Calculated properties

When a parallel bilayer of GaSe-type AlSe on ZrS2 sliding from AbC AbbA to AbC BccB stacking (sites labeled bottom to top, uppercase for anions and lowercase for cations, strained to the same lattice parameter) is calculated with LDA (remark: not checked against measurements), the peak interlayer shear stress (out of AbC AbbA stacking) is 433 MPa. We ran r2SCAN+rVV10 on an isolated slab with 8 metal-atom layers built from bulk ferroelectric Pca21 HfO2 in the (101) orientation (polar axis along c, 1 O per surface replaced by 2 Cl each, per 36 Å² cell) (remark: not checked against measurements; it may have no barrier to the lower form; only metastable) and found that its separation of cation layers 1 and 2 (layer 1 at the face with positive polarization charge) is 1.599 Å, its separation of cation layers 2 and 3 (layer 1 at the face with positive polarization charge) is 1.885 Å, its separation of cation layers 3 and 4 (layer 1 at the face with positive polarization charge) is 1.874 Å, its separation of cation layers 4 and 5 (layer 1 at the face with positive polarization charge) is 1.841 Å, its separation of cation layers 5 and 6 (layer 1 at the face with positive polarization charge) is 1.819 Å and its separation of cation layers 6 and 7 (layer 1 at the face with positive polarization charge) is 1.921 Å. We ran HSE06 on r2SCAN geometries on a Zn atom (bonded to 4 O; 1.77 Å from the defect) at an O vacancy (charge +2; the missing O was bonded to 3 Zn; nearest metals Zn at 1.8 Å, Zn at 1.9 Å, Ga at 3.0 Å, Ga at 3.1 Å and Ga at 3.2 Å) in amorphous Ga-Zn-O with Ga:Zn = 1:2 (remark: such values missed their lab check; a learned potential made the glass; includes a lasting rearrangement of the glass) and found that its electric quadrupole interaction constant C_Q(⁶⁷Zn) is 27.6 MHz. We ran binary-encounter-Bethe (BEB) theory on G0W0 levels//ωB97X-D3(BJ) on gaseous InClI (name: chloroiodoindium) (remark: this method missed its lab check) and found that its peak total electron-impact ionisation cross-section is 13.4 Å². We ran ωB97M-V/SMD//B3LYP-D4 on Si-N cleavage by aqueous HF/H3PO4 in a Si(CH3)(NH2)2-NHSiH3 cluster representing SiCN (3 extra explicit H2O, [preassociated etchant] = 1 M, associative mechanism) (remark: this method missed its lab check) and found that its ΔE_elec of the reactant complex vs. separated reactants is -94.3 kJ/mol, its electronic energy of transition state 1 (silicon–fluorine bond formation) referenced to the infinitely separated reactants is -92.0 kJ/mol, its electronic energy ΔE of the first intermediate (an adduct) with the separated reactants as zero is -155.8 kJ/mol, its electronic energy change from the isolated reactants to transition state 2 (hydrogen transfer) is -119.5 kJ/mol, its electronic energy of the second intermediate (adduct) relative to the isolated reactants is -120.3 kJ/mol and its relative electronic energy of TS3 (Si-O bond formation with one H transfer) vs. separated reactants is -114.1 kJ/mol. We ran RPBE//rev-vdW-DF2 on the reaction CHCHCH* → C2H2* + CH* on Al-terminated Ni2Al3(10-11) (remark: a much lower path may exist) and found that its transition-state energy relative to the adsorbed reactant is 1.53 eV. When OC(O)CFO(ads) → CFC(O)O(ads) + O(ads) on the Ir(100) surface is calculated with rev-vdW-DF2, the C-O bond length in the transition state (breaking bond) is 1.94 Å, the magnitude of the imaginary frequency at the transition state in the rigid-slab approximation is 362 cm^-1, the net adsorbate charge at the transition state from Bader analysis is -1.16 e and the change in forward activation energy on including zero-point energy is -0.08 eV. When the reaction CNH2* → NH2* + C* on Al-terminated D023-ZrAl3(110) is calculated with rev-vdW-DF2 (remark: not checked against measurements), the reaction energy E_rxn, non-interacting separate adsorbates is -1.22 eV.